1. Li3BaMnN3 (space group R-3): DFT-r2SCAN per-atom electron population of the occupied Ba(5p) states 5.9, normalized first moment of the occupied Ba 5p projected density of states about the VBM -12.96 eV, per-atom electron population of the occupied Mn(3d) states 5.2, normalized first moment of the occupied Mn 3d projected density of states about the VBM -3.32 eV, per-atom electron population of the occupied N(2p) states 4.5, normalized first moment of the occupied N 2p projected density of states about the VBM -2.92 eV